Computed values

Within WC, CdHgS2 (P-4m2) (at 4 GPa) is found to have a calculated band gap of 0.18 eV. Within MS2, Ca₂MgNSb (P4/mmm) is found to have a calculated band gap of 0.00 eV. MgHfAg₄ (Cmmm) (pressurized to 6 GPa) was studied in HSE06 hybrid DFT, where its calculated band gap equals 0.00 eV. Sc4Ir (P-1) was studied in DFT (PBEsol), where its calculated band gap equals 0.00 eV.